Simulation summary

At the r²SCAN+rVV10 level, CaAlGeH (R-3m) shows a crystal density of 3.22 g/cc, an E_hull (compound itself excluded from the hull) of 20 meV atom⁻¹ and a cohesive energy per atom of 3.63 eV per atom. At the VASP (PBEsol) level, P- and Cl-doped ZnTe (N_P = 10^19.3 cm⁻³, N_Cl = 10^18.8 cm⁻³, T_growth = 1000 °C, anion share = 0.25) shows a log₁₀ of the free-hole density nh in cm⁻³ of 19.16, a log₁₀ of the solubility C_sol in cm⁻³ of 20.33 and a chemical-potential supersaturation of 0.224 eV. According to an optimally tuned hybrid with spin-orbit coupling, anti-CdCl2-type Cs2O has a calculated E_gap of 2.63 eV. Experimentally, it has a band gap of 2.0 eV (n-type). At the DFT-HSE06 level, Rb2Ti2O5 (C2/m) shows a calculated minimum direct band gap of 5.16 eV. At the VASP (mBJ) level, a 20-µm-thick 4H-B4AsP3 layer with a doping concentration of 7 × 10¹⁵ cm⁻³ (remark: an upper limit) shows a log₁₀ of the tunnelling current density Jt at the breakdown voltage of -20 A/cm². At the r²SCAN+rVV10 level, Hg2BeF6 (I-42m) shows a total magnetic moment per atom of 0.00 Bohr magnetons per atom. At the BEEF-vdW level, ZrCu4Al8 (I4/mmm) shows a volume per atom of 14.9 Å³ per atom. According to DFT-r2SCAN, BaPdTl (C2/m) has a calculated E_gap of 0.00 eV.